With r2SCAN-L, we obtain for F substituting for O (site 2 of 3) in Ba2SrTaO6 (P21/c) (1 in 24) a density of states within about 0.4 eV of the Fermi level of 0.864 states/eV per atom.

Calculations on the (11-20) surface plane of LaRuSbO6 (P312) (film thickness 10.5 Å) with N12 (remark: doubtful: it includes the strain energy of another functional's geometry) yield a surface energy of 1.04 J/m2.

Calculations on Se substituting for P in BaPt2P (I41/amd) (1 in 8) with PET-OMat-S (machine-learned potential) yield a substitution energy of 0.20 eV.

Calculations on As substituting for S (next to 3 Ag, 2 Ba and 1 Bi) in Ba2Ag5BiS6 (C2/m) (5.56% As) with HSE yield a calculated widest gap near the Fermi level of 1.697 eV and a calculated gap between filled and empty levels of 0.000 eV.

With HSEsol, we obtain for a (010)-cut slab of Mg5Rh6Bi (film thickness ~13 Å, {110}-oriented with respect to the parent cubic axes, Li in place of the outermost Mg) a calculated band gap of 0.00 eV.

Calculations on La3Al2Ga2 (Immm) with r²SCAN yield a density of states within about 0.4 eV of the Fermi level of 0.786 states/eV per atom, a shear modulus (Hill average) of 31.41 GPa, a Young's modulus (Hill average) of 78.58 GPa, an energy of mixing from La3Ga4 and La3Al4 in the Immm structure of 1.119 meV/atom, a Poisson's ratio (Hill average) of 0.251 and a longitudinal speed of sound in a polycrystal of 4.218 km/s.

Calculations on a neutral Ba vacancy in BaAu2O2 (I41/amd) (30-atom cell, from the pure elements) with HSE (remark: doubtful: it includes the strain energy of another functional's geometry) yield a defect formation energy of 6.53 eV.

With r2SCAN+rVV10, we obtain for a neutral Co vacancy in Ti5Co (P63/mmc) (36-atom cell) (remark: doubtful: the average over energy may be far from the value at the Fermi level itself, and can even change the other way) a density of states within about 0.4 eV of the Fermi level of 1.168 states/eV per atom.